Calculated properties

According to HSE06, the intermetallic Ca2In2Bi3(001) surface [C2/m, #12] (10.5 Å thick film) (remark: doubtful: it includes the strain energy of another functional's geometry) has a surface energy σ of 0.46 J/m2.
According to AM05, the intermetallic Zr5Rh4Cu(110) surface [P4/mmm, #123] (4.6 Å thick film) (remark: doubtful: it includes the strain energy of another functional's geometry) has a surface energy σ of 1.75 J/m2.
According to PBEsol, the iron(10-10) surface [P6/mmm, #191] (7.8 Å thick film) (remark: doubtful) has a surface energy σ of 2.98 J/m2. In the lab, Fe (δ, Im-3m) shows a mean surface energy of 1.91 J/m² (at melting point, in argon, zero creep).
According to PET-OMat-S (machine-learned potential), the intermetallic CaPd2Zn2(100) surface [I4/mmm, #139] (8.2 Å thick film) has a surface energy σ of 0.85 J/m2.
At the HSE06 level, the InGaB2As4(010) surface [P1, #1] (5.5 Å thick film) shows a surface energy σ of 0.66 J/m2.
According to r²SCAN, the Hf4GeSi(100) surface [I422, #97] (13.1 Å thick film) has a surface energy σ of 2.69 J/m2.
According to HISS, the (11-20) surface of CsIF6 [R-3] (8.1 Å film) (remark: doubtful: it includes the strain energy of another functional's geometry) has a surface energy σ of -0.11 J/m2.
According to LDA, the intermetallic V2Pt(001) surface [Fmmm, #69] (5.9 Å thick film) (remark: doubtful: it includes the strain energy of another functional's geometry) has a surface energy σ of 3.60 J/m2.
At the r²SCAN level, the Ga5P3As2(100) surface [C2, #5] (13.1 Å thick film) shows a surface energy σ of 1.27 J/m2.
According to PBEsol, the Zr2N2O(001) surface [C2/m, #12] (13.4 Å thick film) has a surface energy σ of 2.62 J/m2.
At the r2SCAN+D3(BJ) level, the intermetallic Mg8Ag2In(010) surface [Imm2, #44] (7.1 Å thick film) shows a surface energy σ of 0.97 J/m2.
According to PBEsol, the intermetallic TaAu5(10-10) surface [P-62m, #189] (12.8 Å thick film) has a surface energy σ of 1.52 J/m2.
According to LDA, the (110) surface of GeTe2 [I-42d] (8.3 Å film) (remark: doubtful: it includes the strain energy of another functional's geometry) has a surface energy σ of 0.35 J/m2.
According to PBEsol, the (001) surface of MgH2OCl2 [Pnma] (5.6 Å film) has a surface energy σ of 0.39 J/m2.
According to r²SCAN, the MoSiC2(11-20) surface [R3m, #160] (6.2 Å thick film) has a surface energy σ of 1.97 J/m2.
According to HSE06, a (101) slab of niobium zinc silicide (Nb4ZnSi) [P4/mcc, #124] (5.9 Å thick film) (remark: doubtful: it includes the strain energy of another functional's geometry) has a surface energy σ of 2.46 J/m2.